DFT results

Formula  Functional  Remark  n-type Schottky barrier height [eV]  p-type Schottky barrier height [eV]  experiment
Im3̄m Ta(110)/Fd3̄m ZnGa₂O₄(110)  r2SCAN+rVV10 with HSE06 band edges  this method failed a lab check: a barrier's change between two metals on one substrate  0.245  4.17  -
P4/mmm MnPt(110)/P6₃mc ZnS(101̄0) [4H polytype]  r2SCAN+rVV10 with HSE06 band edges  this method failed a lab check: a barrier's change between two metals on one substrate  1.50  1.94  -
Rh/GaAs(001) Schottky junction  r2SCAN with HSE06 band edges  this method failed a lab check: a barrier's change between two contacts on one III–V crystal; this method failed a lab check: a barrier's change between two nitrides or other such compounds on Si or Ge  0.687  0.539  Rh on GaAs: Schottky barrier for electrons 0.9 eV (single crystal, (100) face, n-type, air-exposed surface, interface reacted (As-enriched))
Fm3̄m Al(110)/P2₁ HfZrO₄(001) [ferroelectric hafnia (100)], coincidence cell 4  r2SCAN+rVV10 with HSE06 band edges  this method failed a lab check: a barrier's change between two metals on one substrate  1.17  4.55  -
P6₃/mcm Ta₅N₆(101̄0)/I4₁/a CaMoO₄(001)  r2SCAN+rVV10 with HSE06 band edges  this method failed a lab check: a barrier's change between two metals on one substrate  0.692  4.13  -
Pa3̄ PdSb₂(110)/R3̄m RbHoSe₂(101̄4)  r2SCAN+rVV10 with HSE06 band edges  this method failed a lab check: a barrier's change between two metals on one substrate; 4f levels left out  1.28  1.29  -
Im3̄m K(110)/Pnma GdGaO₃(100)  r2SCAN+rVV10 with HSE06 band edges  this method failed a lab check: a barrier's change between two metals on one substrate; 4f levels left out  1.18  4.64  -
ReSi/SiGe(001) Schottky junction  r2SCAN with HSE06 band edges  -  0.956  0.0784  -